- MnFe5Pt6 [Cmmm]: GGA-PBEsol (remark: not the ground state) polycrystalline longitudinal sound velocity 4.817 km/s, transverse sound velocity vt of the polycrystalline aggregate 2.585 km/s, θD from elastic constants 360.7 K
- monoclinic SbTeSe₃ [P2₁/m], at p = 3 GPa: r²SCAN (remark: doubtful: the cell's symmetry or starting geometry may have kept it from a lower structure) cell parameter a 6.093 Å, unit-cell parameter b 4.218 Å, c 10.87 Å, volumetric mass density 5.828 g/cm^3, avg. NN distance rNN 2.626 Å, d_min(Se–first shell) 2.455 Å
- hexagonal YPt₂Sn [P6₃/mmc], +3% [11̄00] uniaxial strain, lateral dimensions fixed: PET-OMAD-S (machine-learned potential) strain energy 11.35 meV atom⁻¹, uniaxial normal stress (compression negative) 5.857 GPa
- monoclinic InScSe₂ [C2/m]: PET-MAD-S 1.6 (machine-learned potential) GH 20.72 GPa, E_Hill 52.60 GPa, highest Gamma-point phonon wavenumber of the calculated cell 267.4 1/cm, polycrystalline Poisson's ratio ν (Hill average) 0.269, polycrystalline longitudinal sound velocity 3.601 km/s, transverse sound velocity vt of the polycrystalline aggregate 2.024 km/s
- orthorhombic N [Immm]: r2SCAN+D3(BJ) (remark: doubtful: two programs disagree under rev-vdW-DF2) mean atomic volume 19.5 Å³ per atom
- Nb5V2 [I4/mmm]: r²SCAN cell parameter a 3.225 Å, c 22.48 Å, volumetric mass density 8.046 g/cm^3, avg. NN distance rNN 2.765 Å
- BaSrPt2O6 [P3m1]: DFT-LDA (remark: doubtful: it includes the strain energy of another functional's geometry) ΔHf -1.89 eV/atom
- monoclinic Ru₄NiAl₅ [C2/m], +3% [010] uniaxial strain, lateral dimensions fixed: PET-MAD-S 1.6 (machine-learned potential) strain energy 12.25 meV atom⁻¹, uniaxial normal stress (compression negative) 9.823 GPa
- monoclinic CoPtAuAgSn₄ [Cm], same cell size and shape as CoNiAuAgSn₄: HISS density of states N(E) averaged over approximately EF ± 0.2 eV 0.325 states/eV per atom
- rhombohedral FrNa₂Ag₃Sb₂ [R3̄m]: GGA-PBEsol CBM effective mass 0.10 m0
- tetragonal Ca₃YPt₄ [I4/mmm], uniaxial strain ∥ [001]: -0.75%: HSE computed VBM–CBM gap 0.00 eV
- orthorhombic Ti₂TaMoS₈ [Pmm2]: rev-vdW-DF2 mean atomic volume 18.8 Å³ per atom